DFT results

Crystal & Symmetry & System & measured & Method & Result \\
\hline
As4 Ta1 & C2/c, no. 15 & - & - & r2SCAN+rVV10 & total magnetic moment per atom 0.00 Bohr magnetons per atom \\
Ag1 I2 Tl1 & I4/mcm, no. 140 & - & - & HSE06 & theoretical bandgap energy 2.05 eV \\
NbMoO4 & I41md & - & - & r2SCAN+U & theoretical lowest direct bandgap 1.66 eV; theoretical band gap including spin-orbit coupling 1.56 eV \\
As3 C1 V4 & P6$_{3}$/mmc, no. 194 & - & - & PBEsol & ρ 7.03 g/cm^3; energy relative to competing phases 17 meV atom⁻¹; D(E$_{F}$) 0.41 per eV per atom \\
2H-tungsten(IV) telluride & P6$_{3}$/mmc, no. 194 & - & WTe2 (Pmn21): Young's modulus = 149.1 GPa (monolayer) & r2SCAN+D4 & shear modulus μ 30 GPa; elastic modulus (E) 72 GPa \\
LaCr7O12 & Im-3 & - & - & r2SCAN & ρ 5.71 g/cm^3; energy relative to competing phases 169 meV atom⁻¹; E$_{coh}$ per atom 5.58 eV/atom \\
As1 Ga2 Ge1 Sb1 & Imm2, no. 44 & - & - & HSE06 & theoretical bandgap energy 0.69 eV \\
As1 Nb1 Zr1 & Pnma, no. 62 & - & - & r2SCAN & shear modulus μ 93 GPa; elastic modulus (E) 234 GPa \\
LiSr2InB4O10 & P21/c & - & - & r2SCAN & shear modulus μ 41 GPa; elastic modulus (E) 108 GPa \\
ordered Ge$_{0.5}$Si$_{0.5}$ & P3$_{1}$12, no. 151 & start: r²SCAN & - & G₀W₀@r2SCAN & smallest direct quasiparticle gap from G0W0 on top of r2SCAN 2.41 eV; energy difference between the lowest direct and fundamental quasiparticle gaps (G₀W₀, r²SCAN starting point) 0.44 eV \\
GdBiFe2O6 & Pm & (10-2) surface & - & r2SCAN & γ$_{surf}$ 0.99 J/m² \\
Y2InThN2 & P63/mmc & (0001) surface & - & PBEsol & γ$_{surf}$ 1.39 J/m² \\